Formula  Symmetry  Case  Method  Remark  Result
ScCoBN  P4/nmm  -  PET-OMat-S (machine-learned potential)  without LO-TO splitting  top optical phonon 999 cm⁻¹
SrBi2HfO6 (strontium bismuth hafnium oxide)  #146  Pb_Bi center (site 2 of 2), 1 out of 6  r²SCAN  -  net spin moment of the cell 1 μB; largest spin moment on one atom 0.169 μB
K2VCl3F  #71  -  HSE06  not the ground state  largest spin moment on one atom 2.404 μB
Mn-Rh-Al compound MnRh2Al3  #123  -  PBEsol+DMFT  -  largest lasting moment of a d shell in the paramagnet 1.911 μB; largest instantaneous moment of a d shell 2.541 μB
YIr2B2 (yttrium iridium boride)  #70  (010) surface, d_slab = 6.9 Å  r²SCAN  -  work function 4.65 eV
RbSr2TaO5  Immm  (010) surface, 9.4 Å film  HSE03+SOC  -  electron affinity 3.21 eV
SiS  #36  2D form, number of layers: 4  HISS  doubtful: this k-mesh is coarse for a metal  ionization potential 5.72 eV
Sc5Bi4Te (scandium bismuth telluride)  #139  -  PBEsol  -  calculated band gap 0.00 eV